Simulation summary

DFT (r2SCAN) run on PbGe₂Si₅ in Pmm2, +1.2% uniaxial strain along [001] (remark: doubtful: the k-mesh, or the interpolation on it, may be too coarse) finished: shortest distance from Pb to its first shell of neighbours = 2.610 Å
hybrid DFT (HSE06) run on Pb₅S₂SeTe₂ in I4mm (remark: doubtful: the cells may differ in a second way, such as a distortion that only some of them made, so their differences needn't come from the stated change) finished: shortest distance from Pb to its first shell of neighbours = 2.732 Å, longest distance from Pb to its first shell of neighbours = 3.756 Å
HSE06+D3 run on PbRuO₃ in P2₁/m finished: shortest distance from Pb to its first shell of neighbours = 2.318 Å, longest distance from Pb to its first shell of neighbours = 2.400 Å